DFT (LDA) predicts that Mg₂CdZn₅O₈ (Cm, monoclinic) (+1% biaxial strain in the (001) plane) has a volume of 12 Å³/atom.

DFT (r2SCAN) predicts that HgMgSe2 (P3m1) (P3m1 order with 25% unlike pairs) has a total-energy difference E − E(ordered P63mc) of -3.762 meV atom⁻¹.

DFT (PBE) predicts that a 2D form of NbMoS₄ has a workfunction of 6.0 eV.

Stillinger-Weber (force field) predicts that a sheet of WSSe (-2.4% biaxial strain in its plane) (remark: without LO-TO splitting) has a maximum zone-center phonon frequency (no LO-TO splitting) of 482 1/cm.

HSE06@PBE gives a 2D form of Sn₃S₄Se₂ a calculated lowest direct band-gap energy E_dir of 1.759 eV.

DFT (PBEsol) gives SnSi₂GeO₈ (P1, triclinic) (remark: doubtful) a directionally averaged hole effective mass (harmonic mean) of 3.355 m_e.

DFT (PBE) predicts that Ti₆GaPb (P-6m2, hexagonal) (+1% uniaxial strain along [11-20]) has a volume of 18 Å³/atom.

DFT (PBE) gives CoNiGeSi (Pmc21) (-2.25% biaxial strain in the (100) plane, other dimensions held) a near-Fermi-level density of states (DOS, window half-width ≈ 0.2 eV) of 0.315 states/eV per atom, an energy relative to the unstrained structure of 15.22 meV atom⁻¹ and a mean in-plane normal stress in the tension-positive convention of -8.839 GPa.